First-principles data

r²SCAN predicts that the (100) surface of LiPd6Pb in Fm-3m has a surface formation energy of 1.30 J/m^2.
r²SCAN predicts that the (201) surface of cubic CoGe (non-spin-polarized) has a surface formation energy of 1.49 J/m^2.
r2SCAN+rVV10 gives the (001) surface of Pr12Si5Se28 in P1, triclinic a surface formation energy of 0.67 J/m^2.
r²SCAN predicts that the (010) surface of K2Mg3SiP4 in C222, orthorhombic (remark: may be polar) has a surface formation energy of 0.79 J/m^2.
r²SCAN predicts that the (11-2) surface of Cu2CdSiSeS3 in Cm has a surface formation energy of 0.53 J/m^2.
r2SCAN+rVV10 predicts that the (10-14) surface of LiSbTe2 in R-3m, rhombohedral has a surface formation energy of 0.33 J/m^2.
r2SCAN+rVV10 gives the (001) surface of Sc-Ti-Co compound Sc4TiCo5 in P4/mmm, tetragonal a surface formation energy of 2.30 J/m^2.
r2SCAN+rVV10 predicts that the (211) surface of Lu-Ir-Ag compound Lu2IrAg in Fm-3m, cubic has a surface formation energy of 1.68 J/m^2.
r2SCAN+rVV10 gives the (100) surface of Zn2SnSiAs4 in I-4, tetragonal a surface formation energy of 0.93 J/m^2.
r²SCAN predicts that the (120) surface of Cu2CdSiSe3S in Pmn2_1, orthorhombic has a surface formation energy of 0.24 J/m^2.
r2SCAN+rVV10 gives the (20-1) surface of tantalum vanadium selenide (Ta2VSe6) in C2/m, monoclinic a surface formation energy of 0.17 J/m^2.
r²SCAN gives the (132) surface of ScTi4N6 in Cmcm a surface formation energy of 1.81 J/m^2.
r²SCAN gives the (114) surface of Ti-Mo-Ir compound Ti4MoIr3 in I4/mmm, tetragonal a surface formation energy of 2.45 J/m^2.
GGA-PBEsol predicts that the (11-24) surface of Y-In compound Y2In in P6_3/mmc, hexagonal (remark: perhaps lowered by a distortion) has a surface formation energy of 1.11 J/m^2.
r²SCAN predicts that the (100) surface of manganese vanadium germanide (Mn2VGe) in Fm-3m, cubic has a surface formation energy of 1.50 J/m^2.
r2SCAN+rVV10 predicts that the (010) surface of magnesium mercury selenide (MgHg2Se3) in Imm2, orthorhombic has a surface formation energy of 0.31 J/m^2.
r²SCAN predicts that the (023) surface of La16OsO16Se3S8 in Cm has a surface formation energy of 0.73 J/m^2.
r²SCAN gives the (0001) surface of Lu2MgNi9 in R3m a surface formation energy of 1.95 J/m^2.
r²SCAN gives the (110) surface of TeSeO4 in Ima2, orthorhombic a surface formation energy of 0.47 J/m^2.
r²SCAN predicts that the (100) surface of bismuth titanium oxide (Bi2TiO5) in Cmc2_1, orthorhombic has a surface formation energy of 0.75 J/m^2.
r²SCAN predicts that the (11-20) surface of Ca-Y-In compound CaY5In3 in P6_3/mcm, hexagonal has a surface formation energy of 1.15 J/m^2.
r²SCAN predicts that the (001) surface of magnesium titanium niobium oxide (Mg4Ti5NbO16) in P1, triclinic has a surface formation energy of 0.82 J/m^2.
r2SCAN+rVV10 gives the (010) surface of Au3Sb(NO2)4(NO3)16 in P-1, triclinic (remark: may be polar) a surface formation energy of 0.24 J/m^2.
r²SCAN gives the (110) surface of zinc-blende CoO a surface formation energy of 1.10 J/m^2.
r2SCAN+U+rVV10 gives the (010) surface of lead copper fluoride (PbCuF6) in P-1, triclinic a surface formation energy of 0.35 J/m^2.
r2SCAN+D4 gives the (10-11) surface of Li2TeCl6 in P-31m a surface formation energy of 0.17 J/m^2.
r²SCAN predicts that the (103) surface of Hf-Ta-Re compound HfTaRe in Imma, orthorhombic has a surface formation energy of 3.02 J/m^2.
r²SCAN gives the (101) surface of Ba(O2)2 in P-1, triclinic (remark: perhaps lowered by a distortion) a surface formation energy of 0.31 J/m^2.
r2SCAN+rVV10 predicts that the (112) surface of Zr-Pd-Bi compound ZrPd6Bi in P4/mmm, tetragonal has a surface formation energy of 1.60 J/m^2.
r2SCAN+rVV10 gives the (113) surface of ZrCuSiAs in P4/nmm, tetragonal a surface formation energy of 1.76 J/m^2.
r²SCAN predicts that the (001) surface of Sc2CoGeSi in C2/m, monoclinic has a surface formation energy of 1.28 J/m^2.
r²SCAN gives the (011) surface of Mg-Ni-Sn compound Mg4NiSn in Immm, orthorhombic (non-spin-polarized) a surface formation energy of 0.58 J/m^2.